Calculated properties

Crystal, Symmetry, System, Functional, Total spin population on the Al atoms [electrons], Total spin population on the N atoms [electrons], Total spin population on the O atoms [electrons], Total spin population on the Y atoms [electrons]
α-Al2O3, R-3c, "N on O's site next to Y on Al's site, charge 0, spin 1/2, about C1 symmetry", DD-PBE0 on HSE06 geometries, 0.00, 0.85, 0.12, 0.03